Computed values

VMn₆Ge (space group P4/mmm) | r²SCAN | net magnetic moment 0.51 μB/atom
Np₂C₃ (space group I-43d) | r²SCAN | net magnetic moment 0.00 μB/atom; vs expt.: saturation moment per atom = 0.32 μB (Pu2C3 type)
CoSb₂O₆ (space group P-31m) | r²SCAN+U | net magnetic moment 0.00 μB/atom
VNiPt2 (space group I4/mmm) | r²SCAN | net magnetic moment 0.00 μB/atom
C4H10Cl3N2O2U (space group P-1) | r²SCAN+rVV10 | net magnetic moment 0.00 μB/atom
Ce5ZrN6 (space group C2/m) | r²SCAN | net magnetic moment 0.28 μB/atom
Sc₂Mn₅B₄ (space group Fmmm) | r²SCAN | net magnetic moment 0.81 μB/atom
Li₃Mn₂TiS₆ (space group C2/m) | r²SCAN | net magnetic moment 0.00 μB/atom
PbMn3Br8 (space group R-3m) | r²SCAN+U+rVV10 | net magnetic moment 0.00 μB/atom
FeRhSe₂ (space group P-4m2) | r²SCAN+rVV10 | net magnetic moment 0.00 μB/atom
LaCoSb₂ (space group I4/mmm) | r²SCAN | net magnetic moment 0.00 μB/atom
MnNiRhPt (space group Pmmm) | r²SCAN | net magnetic moment 0.33 μB/atom
ZrV (space group P4/nmm) | r²SCAN | net magnetic moment 0.00 μB/atom
BaPu(AsO₄)₂ (space group C2/m) | r²SCAN | net magnetic moment 0.33 μB/atom
KFeCl3 (space group C2/m) | r²SCAN+U+rVV10 | net magnetic moment 0.00 μB/atom
BaAuAmSe₃ (space group Cmcm) | r²SCAN+rVV10 | net magnetic moment 1.00 μB/atom
Na2LiPuCl6 (space group R3) | r²SCAN+U | net magnetic moment 0.50 μB/atom
MnPd₁₄Pt (space group Amm2) | r²SCAN | net magnetic moment 0.63 μB/atom
Fr₂AgAmBr₆ (space group Fm-3m) | r²SCAN+rVV10 | net magnetic moment 0.00 μB/atom
ZnCoGeO₄ (space group Cmcm) | r²SCAN+U | net magnetic moment 0.00 μB/atom
Sc5Mg2Fe2 (space group Cmce) | r²SCAN | net magnetic moment 0.17 μB/atom
La₄Co₂Pd (space group I-42d) | r²SCAN | net magnetic moment 0.00 μB/atom
UTe₂Cl (space group Cmcm) | r²SCAN+rVV10 | net magnetic moment 0.00 μB/atom
Nb2Fe3Sn (space group P63/mmc) | r²SCAN | net magnetic moment 0.00 μB/atom